Computed values

- Sc2TlC (P63/mmc): anisotropic Eliashberg theory in PBEsol superconducting temperature by anisotropic Eliashberg theory 0.0 K
- tetragonal Zr2Bi (#139): r²SCAN+rVV10, for the best-conducting or the mean polarisation energy of the lowest plasmon for the best-conducting or the mean polarisation 17.01 eV
- calcium metagermanate perovskite (#62): DD-r²SCANH with spin-orbit coupling excess of the least direct gap over the band gap by DD-r2SCANH 0.07 eV
- monoclinic Ba3AsBr3 (#10): DD-RSH-CAM with spin-orbit coupling calculated band gap 2.42 eV
- trigonal LaGaWO6 (#149), wavelength: 1064: crystal optics for second-harmonic generation (r²SCAN's bands, shifted to HSE06's gap) birefringence at 1064 nm 0.103, shortest phase-matched harmonic 394 nm
- tetragonal YbRhIn5 (#123): r2SCAN phonon-limited resistivity at 300 K along the best direction 11.71 μΩ cm
- tetragonal LiPdH2 (#141): r2SCAN density 5.85 g/cm³, energy above competing phases -45 meV/atom, cohesive energy 2.98 eV/atom, states at Fermi level 0.08 per eV per atom
- hexagonal Nb2PdAl3 (#194): r²SCAN+rVV10 formation energy -0.64 eV/atom